First-principles data

DFT (PBEsol) gives Cu4SnIn [F-43m, #216] a bulk elastic modulus of 114 GPa.
PET-OMat-S (machine-learned potential) gives Hg6S3Se2Te [P31m, #157] a C44 of 11.90 GPa, a Poisson's ratio from the Hill-averaged bulk and shear moduli of 0.354, a speed of sound (longitudinal, polycrystalline) of 2.893 km s⁻¹, a transverse acoustic velocity vT in polycrystalline form of 1.375 km s⁻¹ and a Debye temperature derived from elastic moduli of 148.4 K.